Computed values

## clean Si(001) 2×1, reaction SiH4(g) → SiH3* + H* (dissociative adsorption; SiH3 goes to the Ge atom and H to the Si atom) at the two atoms of one dimer (bare Si and bare Ge), 2.36 nm² simulation cell
transition-state theory on rev-vdW-DF2//r²SCAN+rVV10 results
remark: r2SCAN+rVV10 missed its lab check on barriers
common logarithm of the barrier-crossing frequency per free site, in s⁻¹, from the gas at 1 Torr and 400 °C: 2.3
common logarithm of the barrier-crossing frequency per free site, in s⁻¹, from the gas at 1 Torr and 600 °C: 2.5
common logarithm of the barrier-crossing frequency per free site, in s⁻¹, from the gas at 1 Torr and 800 °C: 2.7
common logarithm of the barrier-crossing frequency per free site, in s⁻¹, from the gas at 1 Torr and 1000 °C: 2.8
log10 of the rate constant in s⁻¹ from the adsorbed state at 400 °C: 9.2
log10 of the rate constant in s⁻¹ from the adsorbed state at 600 °C: 9.9

## the reaction Ru(tmm)(CO)3* → Ru(CH2C(CH)CH2)(CO)3* + H* on Ru/Si-terminated CsCl-type RuSi(110), tmm: trimethylenemethane
harmonic transition-state theory on r²SCAN+rVV10//rev-vdW-DF2 results
remark: the same calculation in rev-vdW-DF2 missed its lab check on barriers; the barrier may be too low, as DFT didn't follow the whole path
base-10 logarithm of the forward reaction rate constant in s⁻¹ at 200 °C: 3.9
base-10 logarithm of the forward reaction rate constant in s⁻¹ at 300 °C: 5.4
base-10 logarithm of the forward reaction rate constant in s⁻¹ at 400 °C: 6.5
lg(k_rev/s⁻¹) at 300 °C, site-normalised, unit coverages: -6.6
log10 of the reactive sticking coefficient at 300 °C: -6.1

## ion-pair production in the gas phase (e + SbClBr2 → SbClBr⁺ + Br⁻ + e)
PBE0-D3(BJ)//ωB97X-D3(BJ) results
remark: not checked against measurements
0 K thermochemical limit for the reaction: 7.75 eV

## a-Al2O3 slab with 7.2 surface OH per nm², WCl5 adsorbed on a full inhibitor layer of acetylacetone (enol) (bound by Hacac + OH* → C5H7O2* + H2O; 3.6 per nm²), 1.11 nm² periodic slab model
optB88-vdW//r²SCAN+rVV10 results
remark: not checked against measurements; one patch of a glass that a learned potential made; the slab has a lower form
molecular ΔE_ads (negative for binding): -0.90 eV